{"formula": "B3 AlAs", "case": "Hᵢ–Hᵢ pair", "xc": "r²SCAN", "remark": "at or just beyond a band edge in HSE06", "transition level (0/2-) above E_v [eV]": 1.91}
{"formula": "CdCu₂Se₃SiTe", "sg": "Cm, No. 8", "case": "V_Te", "xc": "HSE", "transition level (2+/0) above E_v [eV]": 0.14, "transition level (2+/0) below E_c [eV]": 1.24}
{"formula": "La3AgO6", "sg": "P2/m", "case": "F on O's site, site 2l at 0.5 0.25 0.5", "xc": "HSE", "remark": "further charges may be stable", "donor level (+/0) above E_v [eV]": 1.97, "donor level (+/0) below E_c [eV]": 0.49}
{"formula": "brownmillerite In₂O₅Sr₂", "sg": "Ima2, No. 46", "case": "N_O, Wyckoff position 4b at (0.25, 0.62, 0.39)", "xc": "HSE", "acceptor level (0/-) above E_v [eV]": 0.91, "acceptor level (0/-) below E_c [eV]": 1.40}
{"formula": "F₄Pt", "sg": "Fdd2, No. 43", "case": "O_F, Wyckoff position 16b at (0.12, 0.09, 0.26)", "xc": "HSE", "acceptor level (0/-) above E_v [eV]": 2.62, "acceptor level (0/-) below E_c [eV]": 0.81}
{"formula": "Fe₂MoP₁₂", "sg": "Pbcn, No. 60", "case": "S_P, on the 8d position, fractional coordinates 0.2, 0.03, 0.5", "xc": "DD-RSH-CAM", "remark": "further charges may be stable", "donor level (+/0) above E_v [eV]": 0.52, "donor level (+/0) below E_c [eV]": 0.01}
{"formula": "BaAgSF", "sg": "P4/nmm", "case": "K on Ba's site", "xc": "HSE", "acceptor level (0/-) above E_v [eV]": 0.07, "acceptor level (0/-) below E_c [eV]": 2.45}
{"formula": "Al₂As₄Ca₃", "sg": "C2/c, No. 15", "case": "V_Al", "xc": "r2SCAN with HSE06 band edges", "remark": "further charges may be stable", "transition level (+/-) above E_v [eV]": 0.13, "transition level (+/-) below E_c [eV]": 1.60, "double acceptor level (-/2-) above E_v [eV]": 0.59, "double acceptor level (-/2-) below E_c [eV]": 1.14, "triple acceptor level (2-/3-) above E_v [eV]": 0.77, "triple acceptor level (2-/3-) below E_c [eV]": 0.96}
{"formula": "wurtzite-stannite Cu₂GeHgS₄", "case": "Al_Ge", "xc": "HSE", "acceptor level (0/-) above E_v [eV]": 0.05, "acceptor level (0/-) below E_c [eV]": 1.13}
{"formula": "GaLa₂N₃", "sg": "C2/c, No. 15", "case": "V_N, 4e site (0, 0.6, 0.25)", "xc": "DD-RSH-CAM", "remark": "further charges may be stable", "transition level (3+/+) above E_v [eV]": 1.05, "transition level (3+/+) below E_c [eV]": 1.66, "donor level (+/0) above E_v [eV]": 2.42, "donor level (+/0) below E_c [eV]": 0.30}
{"formula": "AlBCaO₄", "sg": "Ccc2, No. 37", "case": "Mg_Al", "xc": "r2SCAN with HSE06 band edges", "remark": "further charges may be stable", "acceptor level (0/-) above E_v [eV]": 2.38, "acceptor level (0/-) below E_c [eV]": 4.21}
{"formula": "Na6CdCl8", "sg": "Fm-3m", "case": "interstitial H", "xc": "DD-RSH-CAM", "transition level (+/-) above E_v [eV]": 5.31, "transition level (+/-) below E_c [eV]": 2.79}
{"formula": "BeTe₄Zn₃", "sg": "P-43m, No. 215", "case": "Te_Zn", "xc": "r2SCAN+rVV10 with HSE06 band edges", "double donor level (2+/+) above E_v [eV]": 0.23, "double donor level (2+/+) below E_c [eV]": 2.55, "donor level (+/0) above E_v [eV]": 0.56, "donor level (+/0) below E_c [eV]": 2.21, "acceptor level (0/-) above E_v [eV]": 1.47, "acceptor level (0/-) below E_c [eV]": 1.31}
{"formula": "Si-I", "case": "As_Si–Se_Si pair", "xc": "r²SCAN", "donor level (+/0) above E_v [eV]": 0.65}
{"formula": "Bi2MgO4", "sg": "C2/m", "case": "Li on Mg's site", "xc": "DD-RSH-CAM", "transition level (+/-) above E_v [eV]": 1.07, "transition level (+/-) below E_c [eV]": 2.99}
{"formula": "CuGaSTe", "sg": "Cc, No. 9", "case": "Hᵢ", "xc": "HSE", "transition level (+/-) above E_v [eV]": 0.93, "transition level (+/-) below E_c [eV]": 0.70}
{"formula": "O₆Sc₃Y", "sg": "P2₁/m, No. 11", "case": "V_Y", "xc": "r2SCAN with HSE06 band edges", "remark": "further charges may be stable", "transition level (+/-) above E_v [eV]": 0.63, "transition level (+/-) below E_c [eV]": 3.64, "double acceptor level (-/2-) above E_v [eV]": 0.66, "double acceptor level (-/2-) below E_c [eV]": 3.61, "triple acceptor level (2-/3-) above E_v [eV]": 1.31, "triple acceptor level (2-/3-) below E_c [eV]": 2.95}
{"formula": "cubic Y2O3", "sg": "Ia-3", "case": "interstitial Au", "xc": "HSE", "remark": "further charges may be stable", "transition level (4+/3+) above E_v [eV]": 0.08, "transition level (4+/3+) below E_c [eV]": 5.57, "triple donor level (3+/2+) above E_v [eV]": 1.21, "triple donor level (3+/2+) below E_c [eV]": 4.44, "double donor level (2+/+) above E_v [eV]": 1.24, "double donor level (2+/+) below E_c [eV]": 4.41}
{"formula": "monoclinic ZrO2", "sg": "P21/c", "case": "Al on Zr's site next to Ta on Zr's site", "xc": "r²SCAN", "donor level (+/0) above E_v [eV]": 0.06, "acceptor level (0/-) above E_v [eV]": 4.07}
{"formula": "zinc-blende GaN", "sg": "F-43m, No. 216", "case": "Sn_Ga", "xc": "r2SCAN with HSE06 band edges", "donor level (+/0) above E_v [eV]": 2.98, "donor level (+/0) below E_c [eV]": 0.02}
{"formula": "zinc-blende BeTe", "case": "Li_Be", "xc": "HSE", "acceptor level (0/-) above E_v [eV]": 0.13, "acceptor level (0/-) below E_c [eV]": 2.57}
{"formula": "O₃SnSr", "sg": "Imma, No. 74", "case": "Li_Sr", "xc": "DD-RSH-CAM", "remark": "The perfect crystal gains by a distortion that a defect or a carrier set off in another calculation, so it is probably unstable at 0 K, and these numbers are for the undistorted form", "acceptor level (0/-) above E_v [eV]": 1.91, "acceptor level (0/-) below E_c [eV]": 2.91}
{"formula": "wurtzite GaP", "sg": "P6₃mc, No. 186", "case": "Si_Ga", "xc": "r2SCAN with HSE06 band edges", "remark": "further charges may be stable", "transition level (+/-) above E_v [eV]": 2.10, "transition level (+/-) below E_c [eV]": 0.07}
{"formula": "CsO₁₂Se₂Ta₃", "sg": "P-3m1, No. 164", "case": "Cl_O, Wyckoff position 6i (0.49, 0.51, 0.82)", "xc": "HSE", "donor level (+/0) above E_v [eV]": 3.19, "donor level (+/0) below E_c [eV]": 0.96, "acceptor level (0/-) above E_v [eV]": 3.25, "acceptor level (0/-) below E_c [eV]": 0.90}